compound, symmetry, case, method, remark, result
ordered CdHf0.5Zr0.5O3, "Fm-3m, No. 225", -, DFT (PBEsol), doubtful, density of states within about 0.2 eV of the Fermi level 0.069 states/eV per atom
CoPt2NiSi2, "R3m, No. 160", external pressure of 10 GPa, DFT (PBEsol), -, density of states within about 0.2 eV of the Fermi level 0.311 states/eV per atom
Hf2TiCN2, "I4mm, No. 107", "biaxial ε∥ = +1%, (001) plane", LDA (VWN), -, density of states within about 0.2 eV of the Fermi level 0.333 states/eV per atom
AsTe, "Fm-3m, No. 225", under uniaxial strain of +0.8% in the [111] direction, PBE+D3, doubtful, density of states within about 0.2 eV of the Fermi level 0.558 states/eV per atom; mean Fermi velocity 14.53 10⁵ m/s
CsCl-type AgLa, -, "biaxial ε∥ = +1%, (001) plane", DFT (PBEsol), -, density of states within about 0.2 eV of the Fermi level 1.073 states/eV per atom; mean Fermi velocity 4.468 10⁵ m/s
MnFe3, "P4/mmm, No. 123", -, DFT (PBEsol), -, density of states within about 0.2 eV of the Fermi level 1.033 states/eV per atom; mean Fermi velocity 2.451 10⁵ m/s; spin polarisation near the Fermi level 43.34 %; largest spin moment on one atom 2.255 μB; Drude plasma energy (mean over directions) 5.208 eV; Drude plasma energy (in the basal plane) 5.274 eV
Cu, "Fm-3m, No. 225", -, WC, -, density of states within about 0.2 eV of the Fermi level 0.307 states/eV per atom; mean Fermi velocity 10.77 10⁵ m/s
GaBNSb, "Pmm2, No. 25", external pressure of 6 GPa, RPBE, -, density of states within about 0.2 eV of the Fermi level 0.246 states/eV per atom
Cd2BiCl, R-3m, -, AM05, -, density of states within about 0.2 eV of the Fermi level 0.316 states/eV per atom; mean Fermi velocity 7.203 10⁵ m/s
HfCrFe2, "P4/mmm, No. 123", -, r2SCAN meta-GGA, -, density of states within about 0.2 eV of the Fermi level 0.875 states/eV per atom; mean Fermi velocity 2.404 10⁵ m/s
ZrTaN2, R-3m, at 6 GPa, r2SCAN meta-GGA, -, density of states within about 0.2 eV of the Fermi level 0.330 states/eV per atom; mean Fermi velocity 9.914 10⁵ m/s
WSn2S2Se4, "P3m1, No. 156", -, rev-vdW-DF2, -, density of states within about 0.2 eV of the Fermi level 0.217 states/eV per atom
SnAlAsSe, "P4/mmm, No. 123", -, DFT-LDA, -, density of states within about 0.2 eV of the Fermi level 0.262 states/eV per atom; mean Fermi velocity 9.409 10⁵ m/s
Sc3PbC, Pm-3m, -, DFT-LDA, -, density of states within about 0.2 eV of the Fermi level 0.501 states/eV per atom
Ca2FeO3Cl, -, two-dimensional structure, DFT (PBEsol), -, density of states within about 0.2 eV of the Fermi level 0.332 states/eV per atom; spin polarisation near the Fermi level -71.72 %; largest spin moment on one atom 3.193 μB
L10 TiAl, -, -, revTPSS, -, density of states within about 0.2 eV of the Fermi level 0.861 states/eV per atom; mean Fermi velocity 3.823 10⁵ m/s
PtHgSeTe, "P4/mmm, No. 123", -, optB88-vdW, -, density of states within about 0.2 eV of the Fermi level 0.542 states/eV per atom; mean Fermi velocity 8.323 10⁵ m/s
AlB2-type HfB2, "P6/mmm, No. 191", -, LDA (VWN)+SOC, -, density of states within about 0.2 eV of the Fermi level 0.099 states/eV per atom
Co3PtSi4, "R3, No. 146", under uniaxial strain of +2% in the [0001] direction, DFT (PBEsol), -, density of states within about 0.2 eV of the Fermi level 0.443 states/eV per atom
PtIr2Al6, "Pmmm, No. 47", "biaxially strained by +1% in the (001) plane, cell otherwise fixed", DFT (PBEsol), -, "density of states within about 0.2 eV of the Fermi level 0.408 states/eV per atom; energy relative to the unstrained cell 4.191 meV/atom; mean in-plane stress, positive in tension 3.781 GPa"
Ni2Ga3, P-3m1, -, DFT (PBE), -, density of states within about 0.2 eV of the Fermi level 0.304 states/eV per atom
NbMoS3, "P21/m, No. 11", +0.75% shear deformation between [001] and [010], WC, -, density of states within about 0.2 eV of the Fermi level 0.353 states/eV per atom
VTe2, -, "two-dimensional structure, isotropic in-plane strain of +2%", DFT (PBEsol), -, "density of states within about 0.2 eV of the Fermi level 0.610 states/eV per atom; spin polarisation near the Fermi level -14.61 %; largest spin moment on one atom 0.761 μB; mean in-plane stress, positive in tension 1.272 N/m"
SrMg, Pm-3m, at 4 GPa, r2SCAN+D4, -, density of states within about 0.2 eV of the Fermi level 0.771 states/eV per atom; mean Fermi velocity 5.156 10⁵ m/s